First-principles data

rev-vdW-DF2 run on LiBaAs (space group P4/nmm, tetragonal) finished: calculated density = 4.69 g/cm3, formation energy ΔEcp relative to the most competing phases = -47 meV per atom